NbSiC2 in P3m1 / DFT-PBEsol / ΔH_f: 0.03 eV per atom
Zr4SSe6Te in P3m1 / PBE+D3(BJ) / density: 5.642 g cm⁻³ / average distance from each atom to its closest neighbor: 2.679 Å / lattice parameter a: 3.732 Å / lattice constant c: 24.36 Å / average distance from the Zr site to its 6 nearest neighbors: 2.696 Å
hexagonal ordered MnS0.5Te0.5 in P-6m2, applied [11-20]–[0001] shear of +1.2% / DFT-PBE / calculated E_g: 0.00 eV
Ta2TiC3 in P-3m1, -1.5% biaxial strain in the (11-20) plane / DFT-PBE (remark: doubtful: the average over energy may be far from the value at the Fermi level itself, and can even change the other way) / density of states within about 0.2 eV of the Fermi energy: 0.319 states/eV per atom